DFT results

Q: What does r²SCAN give for manganese incorporated on the titanium sublattice (MnTi) (6-fold site) in Ti<sub>3</sub>AlN<sub>2</sub> MAX phase (on 1 of 24 sublattice sites)?
A: The ΔE<sub>sub</sub> is 3.2 eV.

Q: What does PBEsol give for yttrium incorporated on the hafnium sublattice (YHf) (6-fold site) in Hf<sub>3</sub>Ni<sub>4</sub>Si<sub>4</sub> (space group Immm) (on 1 of 9 sublattice sites)?
A: The ΔE<sub>sub</sub> is 0.0 eV.

Task: estimate the r²SCAN result for Pd substituting for Cu in La5CuBi3 (space group P63/mcm) (1 in 4).
Answer: ΔE<sub>sub</sub> -1.4 eV

Q: What does HSE06 give for lanthanum incorporated on the barium sublattice (LaBa) (site 1 of 2) in 6H-barium ruthenium trioxide (space group P6<sub>3</sub>/mmc) (on 1 of 6 sublattice sites) (remark: doubtful)?
A: The ΔE<sub>sub</sub> is -2.3 eV.

Q: What does PBEsol give for cadmium incorporated on the aluminum sublattice (CdAl) (site 1 of 2) in Ba<sub>2</sub>AlTaO<sub>6</sub> (barium aluminum tantalate) (space group R-3m) (on 1 of 4 sublattice sites)?
A: The ΔE<sub>sub</sub> is 6.7 eV.

Q: What does PET-OMat-S (machine-learned potential) give for potassium incorporated on the calcium sublattice (KCa) (site 1 of 2) in Ca<sub>2</sub>RuAgO<sub>6</sub> (space group R3) (on 1 of 14 sublattice sites)?
A: The ΔE<sub>sub</sub> is 3.9 eV.

Q: What does MACE-MPA-0+D3(BJ) (machine-learned potential) give for bismuth incorporated on the platinum sublattice (BiPt) (site 2 of 2) in HfPt<sub>3</sub>S<sub>8</sub> (space group C2/m) (on 1 of 9 sublattice sites)?
A: The ΔE<sub>sub</sub> is 0.5 eV.

Task: estimate the r²SCAN result for zirconium incorporated on the calcium sublattice (ZrCa) in CaAg<sub>2</sub>In<sub>2</sub> (space group Fmmm) (on 1 of 6 sublattice sites) (remark: doubtful: it includes the strain energy of another functional's geometry).
Answer: ΔE<sub>sub</sub> 1.6 eV